Calculated properties

Compound & Case & Functional & Remark & Thermochemical threshold energy at 0 K [eV] \\
\hline
gas-phase dissociative ionization e⁻ + SeMe(CF3) → Se(CF3) + CH3⁺ + 2 e⁻ & - & CCSD(T)//ωB97X-D3(BJ) & not checked against measurements & 12.61 \\
the gas-phase dissociative electron attachment e⁻ + GeH2(OH)2 → GeH2(OH) + OH⁻ & - & CCSD(T)//ωB97X-D3(BJ) & not checked against measurements & 2.75 \\
gas-phase EI fragmentation pathway Rh(CO)(N$_2$) + e⁻ → [Rh(N$_2$)]⁺ + CO + 2e⁻ & - & B2GP-PLYP-D3(BJ)//ωB97X-D3(BJ) & not checked against measurements & 9.67 \\
gas-phase dissociative ionization e⁻ + SiH2(NHtBu) → SiH2 + NHtBu⁺ (rearranged) + 2 e⁻ & - & ωB97M-V//ωB97X-D3(BJ) & not checked against measurements & 8.03 \\
dissociation of an isolated SnH$_2$I molecule into SnH$_2$ and I⁻ upon capture of a free electron & - & B2GP-PLYP-D3(BJ)//ωB97X-D3(BJ) & not checked against measurements & -1.16 \\
dissociation of an isolated TaOF$_2$ molecule into TaOF and F⁻ upon capture of a free electron & - & ωB97M-V//ωB97X-D3(BJ) & not checked against measurements; spin-contaminated & 3.32 \\
gas-phase ion-pair formation e⁻ + La(iPrCp) → La⁺ + iPrCp⁻ + e⁻ & - & PBE0-D3(BJ)//ωB97X-D3(BJ) & not checked against measurements; a ground state's spin is unsure; an atom's spin-orbit lowering may be too small & 7.88 \\
gas-phase ion-pair formation e⁻ + CH2Ph → C7H6⁺ (SMILES [CH]c1ccccc1) + H⁻ + e⁻ & parent molecule: benzyl radical & PBE0-D3(BJ)//ωB97X-D3(BJ) & not checked against measurements & 11.47 \\